First-principles data

hafnium oxide (HfO2) (Pca2_1, No. 29), Ti_Hf-V_O complex, charge -1, spin 1/2, on the O site with 4 Hf at a mean 2.18 Å, about C1 symmetry, nucleus: Hf with 7 O at 2.03 to 2.25 Å, 3.91 Å from the atom with the most spin; DD-PBE0 on HSE06 geometries (remark: hardly checked against measurements for such a metal; the electron may be partly the host's own; the isotropic part lacks core polarization); isotropic hyperfine coupling constant of ¹⁷⁷Hf: 5.45 MHz; axial part (A∥ − A_iso)/2 of the ¹⁷⁷Hf hyperfine tensor: 0.36 MHz
fluorinated monoclinic HfO2(-111), with 18.3 F per nm², reaction Hf* + 4 F* + 3 Zn(C2H5)2(g) → Hf vacancy + HfF(C2H5)3(g) + 3 ZnF(C2H5)(g) at a top Hf atom (originally bonded to 6 F; already out on the surface, 6.3 Å from its lattice site), in a rebuilt form of the surface, 1.31 nm² cell; RPBE//r2SCAN+rVV10 (remark: r2SCAN+rVV10 missed its lab check on which materials etch; the surface has many rebuilt forms, and lower ones may exist; the surface is metastable, as it has a lower form); ΔE_rxn per atom removed (overall reaction): 4.53 eV
the reaction NO* → N* + O* on Si/Ti-terminated C54-TiSi2(131) (axes a < b < c); RPBE//rev-vdW-DF2; E_TS − E_IS, with the adsorbed reactant as initial state: 0.38 eV
F occupying the oxygen site in amorphous 1:4:1 In-Ga-Zn oxide, at an O site originally bonded to Ga at 1.82 Å, Ga at 2.03 Å, Ga at 2.18 Å, In at 2.34 Å, Fermi level at the conduction band minimum, against ½F2 and ½O2; DD-PBE0 (remark: a learned potential made the glass; not checked against measurements; one site in one model); formation energy of the defect in the +1 charge state: 0.32 eV; formation energy of the defect in the -1 charge state: -0.14 eV
second intermediate in the aqueous cleavage of the Si-O bond of Si(OH)F2-OSi(OH)3 (a cluster model of SiO2) by two HF, 3 further explicit waters, etchant at 1 mol/L, its parts already together, associative path; at this point: adduct; B3LYP-D4/C-PCM; length of the Si–O bond to the leaving group: 1.629 Å
ZnF2 (110), ligand transfer F* + SiCl3(CH3) → Cl* + SiFCl2(CH3), which hands Cl to a top Zn atom (originally bonded to 5 F), 1.65 nm² cell; r2SCAN+rVV10 (remark: not checked against measurements); reactant adsorption energy before reaction (negative means binding): -1.04 eV; energy change of reaction, separated reactants to products after desorption: -0.78 eV; reaction energy to the adsorbed products, referenced to the separated reactants, excluding desorption: -1.29 eV; energy to desorb the gaseous product: 0.52 eV
an O vacancy with 2 N in place of 2 O beside it near the interface of SiO2 on the polar faces of GaN, 0.7 Å into the amorphous SiO2 from interface 1, the Ga face, (0001), of GaN against SiO2; r2SCAN (remark: one site in one model; one charge is only metastable; involves a charge at which two N have bonded as N2 or its anion; includes a wider rearrangement of the stack; its depth differs with its charge; the same calculation in HSE06 missed its lab check); defect transition level (+4/+3) above E_V of GaN: -0.36 eV
α-quartz SiO2(10-10) with 7.6 × 10¹⁴ vicinal silanols cm⁻², etch step (*O)3Si(OH) + H2O(g) → (*O)2Si(OH)2 + *OH (H2O breaking the Si-O back bond), 1.31 nm² cell; r2SCAN+rVV10; Si-O distance at the transition state (a bond that the reaction forms): 1.79 Å; O-H distance at the transition state (a bond that the reaction forms): 1.34 Å; scissile O–H bond length in the transition structure: 1.10 Å; scissile Si–O bond length in the transition structure: 1.95 Å; lower-bound value of the transition structure's imaginary frequency: 568 1/cm
NbC (Fm-3m), interstitial B, most stable site, B next to 3 C and 1 Nb, B taken from α-rhombohedral B; r2SCAN+rVV10 on rescaled r2SCAN geometries (remark: not checked against measurements; the defect's cell may have distorted, which slightly raises its energy); E_sol (no ZPE): 3.28 eV
gaseous Sn(OEt)4, name: tetraethoxotin; PBE0-D3(BJ)//ωB97X-D3(BJ) (remark: not checked against measurements); first vertical ionization energy: 9.12 eV; IP_ad (cation rearranges during geometry optimization): 8.18 eV; adiabatic electron affinity (EA_a): 1.17 eV; vertical detachment energy of the anion: 2.59 eV
AlN (P63mc), Ge on Al's site at the threading mixed (a+c) dislocation, Burgers vector 1/3⟨11-23⟩, line along [0001], glide plane (1-100), lowest core structure found, one defect per 10.0 Å of line; HSE06 on r2SCAN geometries (remark: the same calculation in r2SCAN missed its lab check in Si; may not be converged with the cell's size); binding energy to the dislocation in charge state +1 (positive = attractive): 0.51 eV; binding energy to the dislocation in charge state -1 (positive = attractive): 4.03 eV
gaseous Rh(acac)2, name: bis(acetylacetonato)rhodium; G0W0@ωB97X-D3(BJ)//ωB97X-D3(BJ) (remark: not checked against measurements); binding energy of occupied level 13 counted down from the HOMO, degenerate levels counted once: 12.2 eV; binding energy of occupied level 14 counted down from the HOMO, degenerate levels counted once: 12.7 eV; binding energy of occupied level 15 counted down from the HOMO, degenerate levels counted once: 13.1 eV; binding energy of occupied level 16 counted down from the HOMO, degenerate levels counted once: 13.4 eV; binding energy of occupied level 17 counted down from the HOMO, degenerate levels counted once: 13.6 eV; binding energy of occupied level 18 counted down from the HOMO, degenerate levels counted once: 14.2 eV
bare Al(111), band of the Al-N stretch of N bonded to Al and two C (mixed with the symmetric N-C stretch of CH3 bonded to N; one mode per cell) at the reacting site after the step SiMe3(NMe2) → SiMe3* + NMe2*, 1.1 nm² cell; r2SCAN+rVV10 (remark: the product may have lower forms); average length of the stretching bonds: 1.845 Å; Cartesian IFC between the bonded atoms in the bond direction: 14.0 eV/Å²; band composition (share of the assigned motion): 62 %
gas-phase proton-transfer reaction AlH(CH3)2 + PH3 → Al(CH3)2(PH2) + H2; ωB97M-V//ωB97X-D3(BJ); H(products) − H(reactants) at 298 K: -33.1 kJ mol⁻¹; Δ_rG(100 °C, 1 bar): -25.9 kJ mol⁻¹; Δ_rG(200 °C, 1 bar): -24.4 kJ mol⁻¹; Δ_rG(300 °C, 1 bar): -23.2 kJ mol⁻¹; Δ_rG(400 °C, 1 bar): -22.3 kJ mol⁻¹
amorphous oxide of In and Zn in the atomic ratio 5:1, In atom (bonded to 5 O; to 6 O without the defect; 3.76 Å from the defect) at an O vacancy (charge +2; the missing O was bonded to 2 In and 1 Zn; nearest metals Zn at 2.1 Å, In at 2.5 Å, In at 2.5 Å, Zn at 2.6 Å and In at 3.4 Å); HSE06 on r2SCAN geometries (remark: such values missed their lab check, which had only other elements; a learned potential made the glass); QCC C_Q for In-115: 251 MHz
Au substituting for W in amorphous Ta40W35Si25, mean over sites; r2SCAN (remark: not checked against measurements; a learned potential made the glass; only 2 sites gave a value); E_sub with μ_Au and μ_W set to the bulk elements: 0.36 eV
amorphous oxide of In and Zn in the atomic ratio 1:5, O atom (bonded to 4 Zn; 3.98 Å from the defect) at an O vacancy holding two H (charge +2; as one H on metal and a hydroxyl; the missing O was bonded to 2 In and 2 Zn; nearest metals Zn at 1.8 Å, In at 2.4 Å, In at 2.4 Å, Zn at 2.8 Å and Zn at 3.6 Å); LAK on r2SCAN geometries (remark: such values missed their lab check; a learned potential made the glass); electric quadrupole coupling constant C_Q of the O-17 nucleus: 1.78 MHz
CuCl (110), ligand transfer Cl* + Htfac → tfac* + HCl (tfac = trifluoroacetylacetonate), which hands tfac to a top Cu atom (originally bonded to 3 Cl), 1.60 nm² cell; r2SCAN+rVV10 (remark: this method missed its lab check on barriers; no saddle was found; the whole slab distorted, so it may not be the real surface); barrier height measured from the adsorbed state: 2.09 eV
dinickel silicide (Ni2Si) (Pnma, No. 62), B at a vacancy trap on the Ni sublattice, the lowest of the inequivalent Ni sites; r2SCAN+rVV10 on rescaled r2SCAN geometries (remark: not checked against measurements; includes the vacancy's move to another kind of site); common logarithm of the vacancy content per matrix atom that puts half of the B in B–vacancy complexes at 100 °C: -12.0; common logarithm of the vacancy content per matrix atom that puts half of the B in B–vacancy complexes at 400 °C: -6.9; common logarithm of the vacancy content per matrix atom that puts half of the B in B–vacancy complexes at 800 °C: -4.5
sapphire (alumina), point defect Tc_Al, charge +2, spin 1, about C1 symmetry, nucleus: Al with 6 O at 1.81 to 2.04 Å, 2.89 Å from the atom with the most spin; r2SCAN on HSE06 geometries; quadrupole coupling constant C_Q(²⁷Al): -3.22 MHz; net spin within the atom's Voronoi cell: 0.004 electrons
Si(100) 2×1 with both atoms of every dimer bearing one Cl, etch step (*Si)2(*SiCl)SnCl + Cl(g) → (*Si)2SnCl2 + *SiCl• (Cl• breaking the Sn-Si dimer bond, from the Sn side; Sn in place of the reacting Si atom), 1.18 nm² cell; r2SCAN+rVV10 (remark: not checked against measurements; without the halogen atom's spin-orbit coupling); reactant adsorption energy before reaction (negative means binding): -0.37 eV
amorphous In-Ga-Zn oxide (In:Ga:Zn = 3:1:2), In atom (bonded to 5 O; 3.85 Å from the defect) at an O vacancy (charge +2; the missing O was bonded to 4 In; nearest metals In at 2.3 Å, In at 2.4 Å, In at 2.5 Å, In at 2.6 Å and Ga at 3.5 Å); r2SCAN (remark: not checked against measurements; a learned potential made the glass; without the cell's charged background, about 0.2 eV higher per unit of positive charge; with the core hole its sign may differ); In 1s binding energy shift without final-state effects, relative to the In average in the defect-free film: 0.39 eV; initial-state In 1s core-level shift (CLS) from the same atom's binding energy in the pristine structure: 0.39 eV
atomic H adsorbed on Al-terminated θ-CuAl2(001) precovered with 21.9 H per nm², 1.46 nm² cell; rev-vdW-DF2 (remark: the surface itself rearranges); d_min(H–Cu), adsorbate H to surface Cu: 1.60 Å; d_min(H–Al), adsorbate H to surface Al: 1.90 Å
reaction Hf(MeCp)(CH3)* → Hf(MeCp)* + CH3* on Si-terminated HfSi(210) (axes b < c < a); harmonic transition-state theory on r2SCAN+rVV10//rev-vdW-DF2 (remark: the same calculation in rev-vdW-DF2 missed its lab check on barriers); log10 of the forward rate coefficient in s⁻¹ at 200 °C: -3.7; log10 of the forward rate coefficient in s⁻¹ at 300 °C: -0.7; log10 of the forward rate coefficient in s⁻¹ at 400 °C: 1.3; log10 of the reverse rate constant in s⁻¹ at 300 °C, per site at unit coverages: 8.9